Calculated properties

Task: estimate the r²SCAN+rVV10 result for the etch step (*N)2(*NH)Si(NH2) + HF(g) → (*N)(*NH)SiF(NH2) + *NH (HF breaking the Si-N back bond (to *N), with a neighbouring group of the surface as the proton's relay) on a-Si₃N₄ surface model with 4.3 NH₂ sites and 4.3 NH sites per nm² (Si site, reactant r(Si-N) = 1.71, 1.71, 1.81, 1.85 Å, rupture of the 1.85 Å bond, A_cell = 1.16 nm²) (remark: its edge-sharing tetrahedra may be unusually reactive; one patch of a glass that a learned potential made; one site of one small amorphous model; the surface is metastable, as it has a lower form).
Answer: vibrational zero-point correction to the product energy with respect to the infinitely separated reactants 0.13 eV

Q: What does r²SCAN+rVV10 give for the reaction O-H* + Si2Cl6 → O-Si(SiCl3)Cl2* + HCl (first ligand exchange; SiCl3 = trichlorosilyl) on hydroxylated monoclinic ZrO₂(1̄11), with 2.3 terminal OH, 2.3 bridging OH and 2.3 H₂O per nm² (computational cell spanning 1.33 nm^2) (remark: other bonds change too)?
A: The vibrational zero-point energy of the separated products relative to the separated reactants is -0.12 eV.

Task: estimate the r²SCAN+rVV10 result for the etch step *TiBr2 + *Br → TiBr3(g) (the Ti is an adatom, and takes Br from the terrace) on Ti(0001) with 3.4 Br/nm² on the terrace (in-plane supercell area: 1.19 nm2) (remark: r2SCAN+rVV10's magnetism here may be an artefact; the open-shell product is less sure).
Answer: zero-point vibrational energy correction to the reaction energy, final state the separated products -0.02 eV

Task: estimate the r²SCAN+rVV10 result for the reaction CBr4(g) → CBr3* + Br* (dissociative adsorption) at the two atoms of one dimer (bare As and bare As) on clean GaAs(001)-β2(2×4) (the dimer is a top one, 2.55 nm² cell).
Answer: ΔE_ZPE of the product state, referenced to the separated reactants 0.00 eV